DFT results

Task: estimate the LDA (VWN) result for Hf3VN4 (P-6m2) (on the lattice of Hf3NbN4).
Answer: DOS near EF (about ±0.2 eV) 0.537 states/eV per atom

Q: What does r2SCAN meta-GGA give for W₄Ru (I4/m)?
A: The DOS near EF (about ±0.2 eV) is 0.793 states/eV per atom, the direction-averaged Drude plasma frequency is 5.836 eV, the Drude ħω_p (ab-plane component) is 5.455 eV, the Drude plasma energy ħω_p along the c axis is 6.530 eV, the mean ρ0 × λ over crystal directions is 7.667 10⁻¹⁶ Ω m² and the basal-plane resistivity scaling figure of merit (ρ0λ) is 8.838 10⁻¹⁶ Ω m².

Task: estimate the r2SCAN+SOC result for MoB₃ (R-3m).
Answer: DOS near EF (about ±0.2 eV) 0.113 states/eV per atom

Task: estimate the DFT-LDA result for Ca₃Ag (Pm-3m).
Answer: DOS near EF (about ±0.2 eV) 0.970 states/eV per atom and average Fermi velocity 2.867 10⁵ m/s

Q: What does HSE06 hybrid DFT give for LaPdNiP₂ (I-4m2)?
A: The DOS near EF (about ±0.2 eV) is 0.258 states/eV per atom, the G_Hill is 67.65 GPa, the polycrystalline Young's modulus (Hill) is 174.8 GPa, the elastic stiffness c11 is 210.0 GPa, the elastic stiffness c12 is 97.13 GPa and the elastic stiffness c13 is 104.3 GPa.

Q: What does AM05+SOC give for NbCu (P4/mmm)?
A: The DOS near EF (about ±0.2 eV) is 0.847 states/eV per atom.

Task: estimate the r2SCAN meta-GGA result for ordered Ta₀.₅Nb₀.₅Au₄ (Cmmm).
Answer: DOS near EF (about ±0.2 eV) 0.422 states/eV per atom

Task: estimate the r2SCAN+SOC result for V₃Cr (Fm-3m) (with the lattice vectors of V₃Mo) (remark: doubtful: the run may have ended in a false, metastable or unconverged electronic or spin state).
Answer: DOS near EF (about ±0.2 eV) 1.230 states/eV per atom, maximum local spin moment 1.104 Bohr magnetons and largest orbital moment magnitude on any atom 0.020 Bohr magnetons

Q: What does r2SCAN+SOC give for Hf₂CdC (R3m)?
A: The DOS near EF (about ±0.2 eV) is 0.502 states/eV per atom and the average Fermi velocity is 4.053 10⁵ m/s.

Task: estimate the HSE06 hybrid DFT result for BaCaCu (P4/nmm).
Answer: DOS near EF (about ±0.2 eV) 0.771 states/eV per atom

Q: What does DFT-LDA give for LuZr₃N₄ (Pm-3m)?
A: The DOS near EF (about ±0.2 eV) is 0.275 states/eV per atom.

Q: What does DFT-LDA give for TiNiSn (P6₃/mmc)?
A: The DOS near EF (about ±0.2 eV) is 0.955 states/eV per atom.

Q: What does r2SCAN+SOC give for HfTa2Ge2Si4 (C222)?
A: The DOS near EF (about ±0.2 eV) is 0.196 states/eV per atom.

Q: What does HISS+SOC give for α-Ta (ε_[111] = +1.2%, uniaxial)?
A: The DOS near EF (about ±0.2 eV) is 1.031 states/eV per atom, the average Fermi velocity is 6.838 10⁵ m/s, the ΔE vs. the undeformed cell is 2.056 meV/atom and the tension-positive uniaxial stress is 3.031 GPa.

Task: estimate the DFT (PBEsol) result for Ga₄N₃As (P3m1) (+3% (10-10) biaxial strain).
Answer: DOS near EF (about ±0.2 eV) 0.158 states/eV per atom and mean in-plane stress σ∥ (positive = tensile) 7.031 GPa

Q: What does HSE12s+SOC give for Ru₂CuNi (Pmm2)?
A: The DOS near EF (about ±0.2 eV) is 0.701 states/eV per atom and the average Fermi velocity is 4.199 10⁵ m/s.

Q: What does OFR2 give for MgLa2Al (Fm-3m)?
A: The DOS near EF (about ±0.2 eV) is 0.820 states/eV per atom and the average Fermi velocity is 2.624 10⁵ m/s.

Q: What does DFT (PBEsol) give for CoNiW2P4 (P-3m1)?
A: The DOS near EF (about ±0.2 eV) is 0.316 states/eV per atom, the G_Hill is 132.0 GPa, the polycrystalline Young's modulus (Hill) is 332.4 GPa, the elastic stiffness c11 is 361.3 GPa, the elastic stiffness c12 is 154.6 GPa and the elastic stiffness c13 is 154.3 GPa.

Q: What does HSE06 hybrid DFT give for Mo2Zn2C (P63/mmc)?
A: The DOS near EF (about ±0.2 eV) is 0.608 states/eV per atom.

Task: estimate the SCAN result for MgTi₂Sn (P4/mmm).
Answer: DOS near EF (about ±0.2 eV) 0.902 states/eV per atom and average Fermi velocity 3.336 10⁵ m/s

Task: estimate the MGGAC result for ZnSiAs2 (R3m) (at 4.5 GPa).
Answer: DOS near EF (about ±0.2 eV) 0.043 states/eV per atom

Q: What does r2SCAN+SOC give for Ti₃Ir₂CuGa₂Al (Amm2)?
A: The DOS near EF (about ±0.2 eV) is 0.406 states/eV per atom.

Task: estimate the r2SCAN meta-GGA result for HfZrO (P3m1).
Answer: DOS near EF (about ±0.2 eV) 0.239 states/eV per atom and average Fermi velocity 6.483 10⁵ m/s

Q: What does r2SCAN meta-GGA give for Ir₃Ga₂B (Pmm2)?
A: The DOS near EF (about ±0.2 eV) is 0.250 states/eV per atom, the direction-averaged Drude plasma frequency is 5.325 eV and the mean ρ0 × λ over crystal directions is 13.81 10⁻¹⁶ Ω m².